Simulation summary

[r2SCAN meta-GGA] InPd4NiAs [P4/mmm, No. 123]: B_0 = 162 GPa
[r2SCAN+rVV10] CsAg2VSeS3 [Ama2], elements: metals: ΔE for the lowest-energy site swap of two unlike atoms = 1.48 eV
[r2SCAN meta-GGA] Na7O7P [P213, No. 198]: crystal density = 2.53 g/cc, atomization energy per atom = 3.82 eV/atom
[r2SCAN meta-GGA] In4HgTe2Se (10-1) [P2/m, No. 10]: r²SCAN adsorption energy E_ads of molecularly adsorbed H2O = -0.48 eV
[r2SCAN meta-GGA] zinc uranate (101) [Pbcn, No. 60]: surface energy γ = 0.86 J/m2
[r2SCAN+rVV10] LiTiIO6 [R-3]: net magnetization = 0.00 μ_B/atom
[a search for surface states (r2SCAN)] MgBeTe2 [Pna21] (remark: may differ on a face or cut of like energy): calculated part of the energy gap E_g taken up by surface states = 0.02 eV, calculated extent of occupied surface states into the band gap = 0.00 eV, calculated band gap narrowing due to unoccupied surface states = 0.02 eV
[r2SCAN meta-GGA] Co2ScB2 [I4/mmm, No. 139], dilute Cu dopant: dilute heat of solution of Cu = 0.70 eV, ΔH_sol(Cu) at saturation = 0.70 eV, misfit volume of Cu = -0.4 Å3, enthalpy of solution at saturation relative to that from the pure element = 0.00 eV